1. Sr3Ge2O7 (P21/m): r2SCAN+rVV10 E_f -2.6 eV/atom
2. Hf4AlC3 (P63/mmc, no. 194): r2SCAN meta-GGA magnetization M 0.0 Bohr magnetons per atom